RPBE//r²SCAN+rVV10 predicts that the etch step (*O)Si(OH)3 + H2O(g) → *OH + Si(OH)4(g) (H2O breaking the last Si-O back bond; once the site has reacted with 2 H2O) on amorphous SiO2 with 1.4 free OH per nm² (at the Si that starts bonded to O at 1.62, O at 1.63, O at 1.63 and O at 1.64 Å, whose 1.64 Å bond breaks, 1.45 nm² cell) (remark: r2SCAN+rVV10 missed its lab check on barriers; a higher saddle may lie on the way; one patch of a glass that a learned potential made; one site of one small amorphous model; the barrier may be largely the molecule's release from another site; the surface is metastable, as it has a lower form) has an activation barrier (from the adsorbed state) of 1.99 eV, a transition-state energy (relative to the separated reactants) of 1.34 eV, a reverse barrier (from the adsorbed products) of 1.22 eV and an overall barrier (largest rise from any state to a later one, desorption included) of 1.99 eV.